compound & space group & theory & calculated absorption threshold measured from the band-gap energy [eV] & absorption threshold for vertical transitions at α = 10 μm⁻¹ [eV] & direct absorption coefficient at 589 nm [per μm] & ideal PCE at 0.5 μm absorber thickness (direct transitions only) [%] \\
\hline
Ag$_{3}$Ca$_{2}$AsO$_{6}$ & C2/m & r2SCAN shifted to the HSE06 gap & 0.77 & 4.01 & 0.00 & 4.2 \\
La$_{2}$NH$_{3}$ & C2/m & r2SCAN shifted to the HSE06 gap & 0.27 & 2.91 & 0.00 & 8.0 \\
Rh$_{3}$PbK$_{3}$O$_{8}$ & R$\bar{3}$m & r2SCAN shifted to the HSE06 gap & 0.27 & 2.90 & 0.00 & 6.0 \\
MgCdTe2 & P3m1 & r2SCAN+rVV10 shifted to the HSE06 gap & 0.04 & 3.28 & 0.00 & 16.5 \\
Cr2NbV3(PO4)6 & P1 & r2SCAN+U shifted to the HSE06 gap & 0.00 & 3.08 & 0.00 & 11.3 \\
In$_{5}$CuTe$_{8}$ & P$\bar{4}$2m & r2SCAN+rVV10 shifted to the HSE06 gap & 0.06 & 2.07 & 14 & 29.9 \\
CsYTe2 & R-3m & r2SCAN+rVV10 shifted to the HSE06 gap & 0.91 & 2.95 & 0.00 & 4.1 \\
BeK$_{2}$Cs$_{2}$As$_{2}$ & R$\bar{3}$m & r2SCAN+rVV10 shifted to the HSE06 gap & 0.66 & 2.67 & 0.14 & 11.6 \\